DFT results

Calculations on an O atom (bonded to 1 In and 3 Zn; 2.88 Å from the defect) at an O vacancy (charge +2; the missing O was bonded to 1 In, 1 Ga and 1 Zn; nearest metals Zn at 2.2 Å, Ga at 2.5 Å, In at 2.7 Å, Ga at 3.2 Å and In at 3.4 Å) in InGaZnO4 (amorphous, quench rate = 3 K/ps) with r2SCAN (remark: not checked against measurements; a learned potential made the glass; without the cell's charged background, about 0.2 eV higher per unit of positive charge; with the core hole its sign may differ) yield an initial-state O 1s binding energy relative to the average for oxygen in the defect-free film of 0.60 eV and an initial-state ΔBE(O 1s) vs. the same atom without the defect of 0.38 eV.